{"compound": "polar o-ZrO2 co-doped on the cation sublattice with Gd (6.25%) and Nb (6.25%)", "system": "stress-free, single Zr28Gd2Nb2O64 special quasirandom structure, lowest-barrier path found without constraints for polarization reversal in 32 formula units", "method": "r2SCAN+rVV10", "remark": "not checked against measurements", "switching barrier [meV per formula unit]": 25.4}
{"compound": "bare Ru(0001)", "system": "bis(ethylcyclopentadienyl)ruthenium adsorbed on a full inhibitor layer of ethanethiol (bound by EtSH → C2H5S* + ½ H2; 6.3 per nm²), less one molecule per cell,, 1.57 nm² cell", "method": "r2SCAN+rVV10", "remark": "not checked against measurements", "molecular adsorption energy (negative if bound) [eV]": -0.66}
{"compound": "amorphous In-Ga-Zn oxide (In:Ga:Zn = 4:2:3)", "system": "O atom (bonded to 2 In, 1 Ga and 1 Zn; to 1 In, 1 Ga and 1 Zn without the defect; 3.12 Å from the defect) at interstitial H (charge +1; as a hydroxyl; nearest metals Ga at 2.4 Å, Zn at 2.5 Å, In at 2.5 Å, Zn at 2.7 Å and In at 2.7 Å)", "method": "HSE06 on r2SCAN geometries", "remark": "such values missed their lab check; a learned potential made the glass", "quadrupole coupling C_Q of ¹⁷O [MHz]": 4.91}
{"compound": "non-crystalline ZrSiO4", "system": "reaction Si-O + H2O → Si-OH + H-O of one molecule with one Si-O bond, at one 1.64 Å bond picked for a low transition state, with the attacked Si bonded to 4 O, and the leaving O to 1 Si and 2 Zr at angles of 100° and 137° to the bond, before the molecule comes", "method": "r2SCAN+rVV10", "remark": "a learned potential made the glass", "Bader charge of the attacked Si [e]": 3.23, "Bader charge of the leaving O [e]": -1.49}
{"compound": "dissociation of AlF2Br⁻ into AlFBr⁻ and F in the gas phase", "method": "ωB97M-V//ωB97X-D3(BJ)", "remark": "not checked against measurements", "dissociation energy at 0 K [eV]": 5.28}
{"compound": "tetragonal (P42/nmc) ZrO2 co-doped with 6.25 at.% Y and 6.25 at.% Ta (cation basis)", "system": "lattice-matched to the polar phase's (001) plane under 0% biaxial strain, own minimum-energy orientation, cation disorder from a single Zr28Y2Ta2O64 SQS", "method": "HSE06 on r2SCAN+rVV10 geometries", "remark": "the same calculation in r2SCAN+rVV10 missed its lab check", "energy relative to the polar Pca21 film [meV per formula unit]": 25.0}
{"compound": "gaseous TaCl5(NHMe2)", "system": "name: pentachloro(dimethylamine)tantalum", "method": "ωB97M-V//ωB97X-D3(BJ)", "change in the cation's energy on relaxing from the neutral's geometry (the cation is in loosely held pieces) [eV]": -1.49, "change in the anion's energy on relaxing from the neutral's geometry [eV]": -0.31}
{"compound": "amorphous In-Ga oxide (In:Ga = 1:5)", "system": "Ga atom (neighbours O at 1.88, 1.90, 1.97, 1.98 and 2.04 Å; nearest metal Ga at 2.89 Å; 2.86 Å from the defect) at interstitial H (charge 0; as H on metal; nearest metals Ga at 2.2 Å, Ga at 2.9 Å, In at 3.1 Å, Ga at 3.3 Å and Ga at 3.3 Å)", "method": "HSE06 on r2SCAN geometries", "remark": "a learned potential made the glass; the structure isn't a minimum in HSE06; this method's Ga and In couplings were 30 to 70% too small in two measured radicals; the isotropic part lacks core polarization; this form is never the stable one in HSE06", "isotropic ⁶⁹Ga hyperfine coupling [MHz]": -12.2, "principal ⁶⁹Ga hyperfine value (smallest in size) [MHz]": -11.4, "principal ⁶⁹Ga hyperfine value (middle in size) [MHz]": -12.5, "principal ⁶⁹Ga hyperfine value (largest in size) [MHz]": -12.6}
{"compound": "chlorinated monoclinic HfO2(-111), with 9.2 Cl per nm²", "system": "ligand transfer Cl* + Al(CH3)3 → CH3* + AlCl(CH3)2, which hands CH3 to a top Hf atom (originally bonded to 4 O and 3 Cl), 1.31 nm² cell", "method": "r2SCAN+rVV10", "remark": "includes the strain of a crowded layer", "Bader charge of the reacting Cl atom at the transition state [e]": -0.81, "Bader charge of the reacting Al atom at the transition state [e]": 2.38, "Bader charge of the reacting C atom at the transition state [e]": -0.68}
{"compound": "amorphous oxide with a metal composition of In:Ga:Zn = 2:1:2", "system": "H on metal at an O vacancy holding one H (charge -1; with two electrons trapped on metals)", "method": "LAK on r2SCAN geometries", "remark": "such values missed their lab check, which had only other elements; a learned potential made the glass; most sites may ionize in a larger cell; some sites aren't minima in HSE06; some sites include a lasting rearrangement of the glass; most sites are probably less stable than at charge +1", "size of the quadrupole coupling C_Q of ²H (mean over 10 sites) [MHz]": 0.064, "size of the quadrupole coupling C_Q of ²H (lowest of 10 sites) [MHz]": 0.031, "size of the quadrupole coupling C_Q of ²H (highest of 10 sites) [MHz]": 0.094, "scatter (1σ) of the size of the quadrupole coupling C_Q of ²H (over 10 sites) [MHz]": 0.019}
{"compound": "gas-phase reaction SiCl2 → SiCl + Cl", "method": "PBE0-D3(BJ)", "Si-Cl distance to the leaving ligand in the reactant [Å]": 2.078, "total Wiberg-Mayer bond order to the leaving ligand": 1.06, "relaxed force constant of the bond that breaks [N/m]": 239, "Bader charge on the leaving ligand in the reactant [e]": -0.75, "electronic dissociation energy to unrelaxed fragments [kJ/mol]": 435}
{"compound": "gaseous SiF4(NHMe2)⁺", "system": "doublet, in loosely held pieces, cation of: (dimethylamine)tetrafluorosilicon", "method": "ωB97X-D3(BJ)", "zero-point energy [eV]": 2.832}
{"compound": "a stack of α-In2Se3 (fourfold side down), α-In2Se3 (fourfold side up) and α-In2Se3 (fourfold side down) (bottom to top) in AbBcA BaCcB CaAbC stacking", "system": "sites lettered from the bottom, anions in capitals", "method": "optB86b-vdW", "remark": "not checked against measurements", "valence band maximum relative to the vacuum above [eV]": -6.383, "conduction band minimum relative to the vacuum above [eV]": -5.998}
{"compound": "a Si dangling bond (backed by three C) near the interface of SiO2 on the polar faces of 4H-SiC", "system": "0.8 Å into the 4H-SiC from interface 1, the Si face, (0001), of 4H-SiC against SiO2, total charge +1, reaction: Si-H + H on an anion → bare Si + H2", "method": "r2SCAN + transition-state theory with a kT/h prefactor", "remark": "one path at one site in one model; the H2 is bound to the site; the same calculation in HSE06 missed its lab check", "log10 of the zero-point-corrected forward rate per second (at 125 °C)": 5.0, "log10 of the zero-point-corrected forward rate per second (at 400 °C)": 8.5, "log10 of the zero-point-corrected reverse rate per second (at 125 °C)": 9.9, "log10 of the zero-point-corrected reverse rate per second (at 400 °C)": 11.4}
{"compound": "α-quartz SiO2", "space_group": "P3221", "system": "F on O's site next to interstitial F, in its lowest form at each charge", "method": "hybrid DFT (HSE06)", "remark": "not checked against measurements", "change in formation energy at a hydrostatic volume change of -1.5% (charge 0) [meV]": 103, "change in formation energy at a hydrostatic volume change of +1.5% (charge 0) [meV]": -97, "change in formation energy at -2% biaxial strain in the (001) plane (charge 0) [meV]": 278, "change in formation energy at +2% biaxial strain in the (001) plane (charge 0) [meV]": -235, "change in formation energy at -1% strain under uniaxial stress along [100] in the most favourable orientation (charge 0) [meV]": 35, "change in formation energy at +1% strain under uniaxial stress along [100] in the most favourable orientation (charge 0) [meV]": -83}
{"compound": "H-transfer step from adsorbed CH3CH2OH to the Co(0001) surface, CH3CH2OH* → CH2CH2OH* + H*", "method": "r2SCAN+rVV10//rev-vdW-DF2", "remark": "the same calculation in rev-vdW-DF2 missed its lab check", "activation barrier from the adsorbed reactant [eV]": 0.93, "energy of the transition state relative to the gas-phase reactant [eV]": 0.15}